{"formula": "CoAgBi₆", "sg": "R-3", "xc": "PET-OMat-S (machine-learned potential)", "lowest q = 0 optical phonon frequency ν_opt (minus sign if imaginary) [cm⁻¹]": 27.27}
{"formula": "Zr₂MnZn", "sg": "P4/mmm", "xc": "PBEsol+DMFT", "calculated bandgap [eV]": 0.00}
{"formula": "CaYAu₂Sn₂", "sg": "P-3m1", "xc": "SOGGA", "calculated bandgap [eV]": 0.00}
{"formula": "C₁₇H₁₅NO₄", "sg": "P1", "xc": "HSE06+D3(BJ)", "calculated minimum direct band gap [eV]": 3.558, "orientationally averaged effective hole mass (harmonic average) [mₑ]": 3.668}
{"formula": "FeCo₃", "sg": "Pmmn", "xc": "r²SCAN", "mean density of states in a window of roughly ±0.4 eV centred on E_F [states/eV per atom]": 0.989, "electron spin polarization in an energy window around E_F [%]": -30.34, "maximum spin magnetic moment on a single atom [μ_B]": 2.766}
{"formula": "Fe₆CSi₂", "sg": "P-62m", "case": "ferromagnetic", "xc": "LDA", "remark": "doubtful: it includes the strain energy of another functional's geometry", "formation energy [eV/atom]": -0.28}
{"formula": "Ga2Al4P3As3", "sg": "Pm", "case": "-0.5% biaxial strain in the (001) plane", "xc": "MACE-MPA-0+D3(BJ) (machine-learned potential)", "atomic volume [Å^3/atom]": 21.3}
{"formula": "Al₅GaP₅As", "sg": "P1", "xc": "GGA-PBEsol", "atomic volume [Å^3/atom]": 20.8}
{"formula": "CuSiS₂Se", "sg": "C2/m", "xc": "rev-vdW-DF2", "atomic volume [Å^3/atom]": 20.6}
{"formula": "ScCoC₂", "sg": "Amm2", "xc": "HSE", "mean density of states in a window of roughly ±0.2 eV centred on E_F [states/eV per atom]": 0.207}
{"formula": "Co₉B₂Ge₄", "sg": "I-42m", "xc": "GGA-PBEsol", "mean density of states in a window of roughly ±0.4 eV centred on E_F [states/eV per atom]": 0.875, "electron spin polarization in an energy window around E_F [%]": -21.42, "maximum spin magnetic moment on a single atom [μ_B]": 0.509}
{"formula": "CuP₂VS₆", "sg": "P2/c", "xc": "r2SCAN+D3(BJ)", "remark": "not the ground state", "mean density of states in a window of roughly ±0.4 eV centred on E_F [states/eV per atom]": 0.466, "electron spin polarization in an energy window around E_F [%]": 61.33, "maximum spin magnetic moment on a single atom [μ_B]": 2.105}